Calculated properties

| Crystal | Symmetry | Method | Voigt–Reuss–Hill shear modulus [GPa] | E_Hill [GPa] | Polycrystalline Poisson's ratio ν (Hill average) | Longitudinal sound velocity vl (polycrystalline) [km/s] | Polycrystalline transverse sound velocity [km/s] | ΘD (elastic) [K] |
|---|---|---|---|---|---|---|---|---|
| cesium tin antimonide CsSnSb | C2/m | PET-MAD-S 1.6 (machine-learned potential) | 7.52 | 19.22 | 0.278 | 2.247 | 1.245 | 118.2 |